We ran HSE06 ΔSCF on an Al atom (bonded to 4 O at 1.74 to 1.83 Å; 2.9 Å from the defect's centre; 1.7 Å into the amorphous Al2O3 from the interface) at an O vacancy (charge +2; 0.9 Å into the amorphous Al2O3 from the interface) in a stack of a-ZrO₂/a-Al₂O₃ stack (remark: atoms' shifts narrowly missed their lab check; one small model of the interface; includes a wider rearrangement of the stack; atoms move off their sites; the frozen core made Al's shifts 12% off in test molecules) and found that its Al 2p core-level shift (CLS) referenced to the same atom in the defect-free cell is 0.51 eV.

We ran PBEsol ΔSCF on HSE06 geometries on an Al atom (bonded to 4 O at 1.79 to 2.11 Å and 1 N at 1.84 Å; bonded to the added N; 3.6 Å into the amorphous Al2O3 from the interface) at an O vacancy with added N (charge -1; 5.4 Å into the amorphous Al2O3 from the interface) in a stack of a-Al₂O₃/a-InGa₃Zn₂O₈ stack (remark: atoms' shifts narrowly missed their lab check; one small model of the interface; includes a wider rearrangement of the stack; the frozen core made Al's shifts 12% off in test molecules) and found that its Al 2p core-level shift (CLS) referenced to the same atom in the defect-free cell is -0.46 eV, its initial-state component of the Al 2p CLS vs. the same atom in the defect-free cell is -0.33 eV and its Al 2p chemical shift due to final-state effects, relative to the same atom in the defect-free system is -0.13 eV.

We ran HSE06 ΔSCF on an Al atom (bonded to 4 O at 1.73 to 1.83 Å; 2.4 Å from the defect's centre; 0.8 Å into the amorphous Al2O3 from the interface) at an O vacancy with added H (charge +3; 1.2 Å into the amorphous In3GaZn2O8 from the interface) in a stack of a-Al₂O₃/a-In₃GaZn₂O₈ stack (remark: atoms' shifts narrowly missed their lab check; one small model of the interface; includes a wider rearrangement of the stack; atoms move off their sites; the passivant doesn't stay bonded at the defect; the frozen core made Al's shifts 12% off in test molecules) and found that its ΔBE(Al 2p) vs. the interior mean of defect-free amorphous Al₂O₃ is 1.80 eV.

We ran r2SCAN ΔSCF on HSE06 geometries on an Al atom (bonded to 4 O at 1.75 to 1.91 Å; 3.1 Å from the defect's centre; 1.8 Å into the amorphous Al2O3 from the interface) at an O vacancy with added 2 H (charge +4; 2.0 Å into the amorphous Al2O3 from the interface) in a stack of a-Al₂O₃/a-SiO₂ stack (remark: atoms' shifts narrowly missed their lab check; one small model of the interface; includes a wider rearrangement of the stack; an unsure alignment; atoms move off their sites; the passivant doesn't stay bonded at the defect; the frozen core made Al's shifts 12% off in test molecules) and found that its ΔBE(Al 2p) vs. the interior mean of defect-free amorphous Al₂O₃ is 2.90 eV.

When an Al atom (bonded to 5 O at 1.84 to 2.12 Å and 1 As at 2.73 Å; bonded to the added O; 1.4 Å into the amorphous Al2O3 from the interface) at an As dangling bond (backed by one Al, one Ga and one In) with added OH (charge -1; spin moment 1 μB; 0.1 Å into the In0.5Ga0.5As from the interface) in a stack of Al2O3 on As-terminated In0.5Ga0.5As(001) is calculated with r2SCAN ΔSCF on HSE06 geometries (remark: atoms' shifts narrowly missed their lab check; one small model of the interface; the alloy is an ordered stand-in; the mean of any spin-split line; the passivant doesn't stay bonded at the defect; the defect has rebonded away from its first site; the frozen core made Al's shifts 12% off in test molecules), the Al 2p core-level shift (CLS) referenced to the same atom in the defect-free cell is -0.47 eV.

When an Al atom (bonded to 3 O at 1.78 to 1.79 Å and 2 F at 1.88 to 1.92 Å; bonded to the added F; 3.6 Å into the amorphous Al2O3 from the interface) at an O vacancy with added 2 F (charge 0; 2.3 Å into the amorphous Al2O3 from the interface) in a stack of amorphous Al2O3 on amorphous InGaZnO4 is calculated with r2SCAN ΔSCF on HSE06 geometries (remark: atoms' shifts narrowly missed their lab check; one small model of the interface; the frozen core made Al's shifts 12% off in test molecules), the Al 2p core-level shift (CLS) referenced to the same atom in the defect-free cell is 1.03 eV.

When the Al–O complex (Al_{B}–O_{N}) in h-boron nitride (at the measured lattice, charge -1, atom: Al with 2 N at 1.82 Å, 1 O at 1.91 Å and 1 B at 2.16 Å, part of the defect) is calculated with r2SCAN ΔSCF (remark: such values missed their lab check, which had only other elements), the Al 2p core-level binding energy shift relative to substitutional Al on the B site in charge state 0 is -1.43 eV, the initial-state Al 2p binding-energy shift with respect to the Al_B defect with charge 0 is -1.15 eV and the final-state relaxation contribution to the Al 2p BE shift (reference: Al on the B sublattice at charge 0) is -0.28 eV.

When an Al atom (bonded to 4 O at 1.80 to 1.87 Å; 1.9 Å from the defect's centre; 2.6 Å into the amorphous Al2O3 from the interface) at an O vacancy (charge 0; 1.0 Å into the amorphous Al2O3 from the interface) in a stack of amorphous Al2O3 on β-Ga2O3(-201) is calculated with r2SCAN ΔSCF on HSE06 geometries (remark: atoms' shifts narrowly missed their lab check; one small model of the interface; the glass has partly ordered; the frozen core made Al's shifts 12% off in test molecules), the Al 2p core-level shift (CLS) referenced to the same atom in the defect-free cell is -0.16 eV.

When the O–Zr complex (O_{N}–Zr_{Al}) in aluminum nitride (charge -2, atom: Al with 1 O at 1.86 Å and 3 N at 1.93 to 1.97 Å, 1.9 Å from the defect) is calculated with HSE06 ΔSCF on r2SCAN geometries (remark: such values missed their lab check, which had only other elements), the Al 2p binding energy shift with respect to the pristine bulk is -1.29 eV.

When the Ge–La complex (Ge_{Al}–La_{Al}) in α-alumina in R3̄c (charge -1, atom: Al with 6 O at 1.90 to 1.94 Å, 3.2 Å from the defect) is calculated with HSE06 ΔSCF on r2SCAN geometries (remark: such values missed their lab check, which had only other elements), the Al 2p binding energy shift with respect to the pristine bulk is -0.55 eV.

When an Al atom (bonded to 5 O at 1.75 to 1.96 Å; bonded to the added O; 2.8 Å into the amorphous Al2SiO5 from the interface at the Ga face (0001) of GaN) at a Ga dangling bond (backed by three N) with added OH (charge 0; 0.2 Å into the amorphous Al2SiO5 from the interface at the Ga face (0001) of GaN) in a stack of Al₂SiO₅/GaN(0001) stack is calculated with r2SCAN ΔSCF on HSE06 geometries (remark: atoms' shifts narrowly missed their lab check; one small model of the interface; the frozen core made Al's shifts 12% off in test molecules), the Al 2p core-level shift (CLS) referenced to the same atom in the defect-free cell is 0.38 eV.

We ran r2SCAN ΔSCF on HSE06 geometries on an Al atom (bonded to 1 O at 1.80 Å and 3 N at 1.85 to 1.88 Å; bonded to the added O; 1.5 Å into the Al0.25Ga0.75N from the interface at the N face (000-1) of Al0.25Ga0.75N) at an N dangling bond (backed by two Ga and one Al) with O in place of the N (charge 0; 1.1 Å into the Al0.25Ga0.75N from the interface at the N face (000-1) of Al0.25Ga0.75N) in a stack of polar-oriented Al₀.₂₅Ga₀.₇₅N with SiO₂ overlayers (remark: atoms' shifts narrowly missed their lab check; one small model of the interface; the frozen core made Al's shifts 12% off in test molecules) and found that its Al 2p binding energy minus its average over interior sites of the Al₀.₂₅Ga₀.₇₅N without the defect is 0.15 eV.

When an Al atom (bonded to 3 N at 1.87 to 1.88 Å and 1 Se at 2.38 Å; bonded to the added Se; 1.0 Å into the Al0.25Ga0.75N from the interface at the metal face (0001) of Al0.25Ga0.75N) at an N dangling bond (backed by two Si and one Al) with Se in place of the N (charge +1; spin moment 1 μB; 1.4 Å into the amorphous Si3N4 from the interface at the metal face (0001) of Al0.25Ga0.75N) in a stack of polar-oriented Al₀.₂₅Ga₀.₇₅N with Si₃N₄ overlayers is calculated with r2SCAN ΔSCF on HSE06 geometries (remark: atoms' shifts narrowly missed their lab check; one small model of the interface; the mean of any spin-split line; its carriers may lie in a trap of the stack's own; the frozen core made Al's shifts 12% off in test molecules), the Al 2p core-level shift (CLS) referenced to the same atom in the defect-free cell is -0.02 eV.

When an Al atom (bonded to 5 O at 1.79 to 1.90 Å; 2.3 Å from the defect's centre; 0.8 Å into the amorphous Al2O3 from the interface) at an O vacancy (charge -1; spin moment 1 μB; at the interface) in a stack of orthorhombic Hf₀.₅Zr₀.₅O₂(100) slab supported on non-crystalline Al₂O₃ is calculated with PBEsol ΔSCF on HSE06 geometries (remark: atoms' shifts narrowly missed their lab check; one small model of the interface; the alloy is an ordered stand-in; the mean of any spin-split line; the frozen core made Al's shifts 12% off in test molecules), the ΔBE(Al 2p) vs. the interior mean of defect-free amorphous Al₂O₃ is -0.84 eV.

When the Al–Y complex (Al_{Zr}–Y_{Hf}) in ordered Hf₀.₅Zr₀.₅O₂ in Pc (polar orthorhombic phase, Hf and Zr in alternate (001) planes, charge -2, atom: Al with 6 O at 1.86 to 2.09 Å, part of the defect) is calculated with PBEsol ΔSCF on r2SCAN geometries (remark: such values missed their lab check, which had only other elements), the Al 2p core-level binding energy shift relative to substitutional Al on the Hf site in charge state -1 is -0.19 eV.

We ran PBEsol ΔSCF on r2SCAN geometries on Al on C's site next to S on C's site in C in Fd-3m (charge +1, atom: Al with 6 C at 1.73 to 2.16 Å and 1 S at 2.06 Å, part of the defect) (remark: such values missed their lab check, which had only other elements; one k-point can split like atoms by about 0.3 eV) and found that its Al 2p core-level binding energy shift relative to substitutional Al on the C site in charge state -1 is 3.25 eV.

When an Al atom (bonded to 5 O at 1.77 to 2.04 Å; 2.6 Å from the defect's centre; 2.0 Å into the amorphous Al2O3 from the interface) at an O vacancy with added 2 H (charge 0; 0.2 Å into the Si from the interface) in a stack of Al₂O₃/Si(001) stack is calculated with PBEsol ΔSCF on HSE06 geometries (remark: atoms' shifts narrowly missed their lab check; one small model of the interface; includes a wider rearrangement of the stack; the frozen core made Al's shifts 12% off in test molecules), the ΔBE(Al 2p) vs. the interior mean of defect-free amorphous Al₂O₃ is -0.14 eV, the aluminum 2p chemical shift excluding final-state screening, referred to the average photoemission line inside the amorphous Al₂O₃ film without the defect is 0.21 eV and the core-hole screening part of the aluminum 2p XPS peak shift from the mean position inside the defect-free amorphous Al₂O₃ layer is -0.35 eV.

We ran HSE06 ΔSCF on an Al atom (bonded to 4 O at 1.70 to 1.80 Å; 2.7 Å from the defect's centre; 1.4 Å into the amorphous InGaZn4O7 from the interface) at an O vacancy with added N (charge +2; spin moment 1 μB; 0.6 Å into the amorphous InGaZn4O7 from the interface) in a stack of a-Al₂O₃/a-InGaZn₄O₇ stack (remark: atoms' shifts narrowly missed their lab check; one small model of the interface; the mean of any spin-split line; includes a wider rearrangement of the stack; the frozen core made Al's shifts 12% off in test molecules; includes this model's interface dipole) and found that its ΔBE(Al 2p) vs. the interior mean of defect-free amorphous Al₂O₃ is 0.31 eV.

When the Al–C complex (Al_{Si}–Cᵢ) in 4H-silicon carbide (4H polytype, charge -1, on the Si site with 4 C at 1.88 to 1.89 Å and the C site with 4 Si at 1.88 to 1.90 Å, atom: Al with 5 C at 1.95 to 2.12 Å, part of the defect) is calculated with HSE06 ΔSCF on r2SCAN geometries (remark: such values missed their lab check, which had only other elements), the Al 2p core-level binding energy shift relative to substitutional Al on the Si site in charge state -1 is 0.65 eV.

When the Al–Hf complex (Al_{In}–Hf_{In}) in cubic indium oxide (charge +1, on the In site with 6 O at 2.18 Å and the In site with 6 O at 2.13 to 2.23 Å, atom: Al with 6 O at 1.97 to 2.05 Å, part of the defect) is calculated with HSE06 ΔSCF on r2SCAN geometries (remark: such values missed their lab check, which had only other elements), the Al 2p core-level binding energy shift relative to substitutional Al on the In site in charge state 0 is 0.36 eV.

We ran r2SCAN ΔSCF on Ag on Zn's site next to Al on Zn's site in zinc-blende ZnS in F-43m (charge 0, atom: Al with 4 S at 2.23 to 2.28 Å, part of the defect) (remark: such values missed their lab check, which had only other elements) and found that its Al 2p core-level binding energy shift relative to substitutional Al on the Zn site in charge state +1 is -0.49 eV, its initial-state Al 2p binding-energy shift with respect to the Al_Zn defect with charge +1 is -0.48 eV and its final-state relaxation contribution to the Al 2p BE shift (reference: Al on the Zn sublattice at charge +1) is -0.01 eV.